Calculated properties

formula  system  functional  remark  result
W substituting for Si at the (110) twin boundary in MnP-type NiSi  substituting on the most compressed Si site, one solute atom per 0.68 nm²  r²SCAN  not checked against measurements  segregation energy relative to a substitutional site in bulk NiSi (negative = favorable segregation) -1.41 eV
Si substituting for Ni at the coincidence interface of Pnma NiSi(010) with Ta-terminated WC-type TaN(0001)  one antisite in an interface area of 1.42 nm², surface-cell ratio 5:19, relative rotation 7.4°, mismatch accommodated in TaN (3.5%, -3%)  RPBE  not checked against measurements; an idealized interface, with no sites tried inside the TaN  segregation energy at the most stable site, relative to a substitutional site in bulk NiSi (negative = favorable segregation) -2.13 eV
Cl substituting for Si at the coincidence interface of Pnma NiSi(010) with two sheets of graphene  one solute atom per 1.13 nm², matched at 4:21 surface cells, rotated by 12.6°, graphene strained by 2.4% and 1%  RPBE+D4  not checked against measurements; an idealized interface, with no sites tried inside the graphene; the solute relaxes over 1 Å off that site  segregation energy at the most stable site, relative to a substitutional site in bulk NiSi (negative = favorable segregation) -3.59 eV